First-principles data

formula & space group & case & theory & result & observed \\
\hline
GaMo4Se8 & R3m & - & GGA-PBE & calculated band gap Eg 0.2 eV & - \\
alpha-PbO2-type MgH2 & - & - & r2SCANh & calculated band gap Eg 4.9 eV & - \\
Cs2NaTcCl6 (cesium sodium technetium chloride) & Fm-3m & - & r²SCAN & atomic volume 28 Å³/atom & - \\
Gd3Pd2N3 & I4/mmm & - & GGA-PBE & highest magnetic moment on any atom 6.84 μB; μ_0M_s 1.91 T; absolute spin polarisation at the Fermi level 85 %; energy gain of the FM state over the most stable alternative spin configuration 0.0 meV per magnetic atom & - \\
Na3MnScO3F2 & P3m1 & - & r2SCAN+U & net magnetization after relaxing the spin orientations 0.00 T; net magnetization per magnetic atom after relaxation of the spin directions 0.00 μB & - \\
LiAlSeBr2 & Cc & gap: HSE06, wavelength: 589, thickness: 500 & r2SCAN with independent particles and HSE06's gap & high-frequency dielectric constant ε∞ in the independent-particle approximation 3.56 & - \\
PtSiS & P21 & - & r2SCANh & atomic volume 16 Å³/atom & - \\
MnTe (manganese telluride) & P4/nmm & transition: Néel & PBE+U linear response, Monte Carlo & linear-response Néel temperature TN 253 K & MnTe (NiAs (B8_1) type, P63/mmc): Néel temperature 307 K (from susceptibility maximum, resistivity and specific heat anomalies) \\
GdNi3IrB (gadolinium nickel iridium boride) & Cmmm & - & r²SCAN & highest magnetic moment on any atom 7.06 μB; μ_0M_s 1.02 T; absolute spin polarisation at the Fermi level 22 %; energy gain of the FM state over the most stable alternative spin configuration 6 meV per magnetic atom & - \\
CH3PCl3 & P1 & - & r2SCAN+D4 & enthalpy of formation -0.5 eV atom⁻¹ & - \\
CsAs3O6 & P-3m1 & - & r2SCAN+rVV10 & enthalpy of formation -1.4 eV atom⁻¹ & - \\
K2BeZnP2 (potassium beryllium zinc phosphide) & P-6m2 & - & r2SCAN+rVV10 & enthalpy of formation -0.5 eV atom⁻¹ & - \\
BaZnSb (barium zinc antimonide) & Immm & - & r²SCAN & ρ 5.62 g/cm^3; decomposition energy (negative if stable) 89 meV atom⁻¹; E_coh 2.84 eV atom⁻¹; density of states at the Fermi energy 0.40 per eV per atom & - \\
Ba2ZrO3F2 & P4/nmm & - & r²SCAN & enthalpy of formation -3.7 eV atom⁻¹ & - \\
Ba2Sr2P2Te & R-3m & - & HSE & calculated band gap Eg 2.1 eV & - \\
BeAl2S4 & Pnma & - & r2SCANh & calculated band gap Eg 4.0 eV & - \\